Computed values

We ran r²SCAN ΔSCF on HSE06 geometries on an O atom (bonded to 1 Si at 1.58 Å and 1 Hf at 2.01 Å with an angle of 117°; 3.4 Å from the defect's centre; 0.3 Å into the amorphous SiO2 from the interface) at an O vacancy with 2 Al in place of 2 Hf beside it (charge +2; 1.2 Å into the monoclinic HfO2 from the interface) in a stack of monoclinic HfO2(001) on amorphous SiO2 (remark: atoms' shifts narrowly missed their lab check; one small model of the interface; atoms move off their sites; includes this model's interface dipole) and found that its O 1s BE shift vs. the mean BE inside defect-free m-HfO2 is 0.60 eV.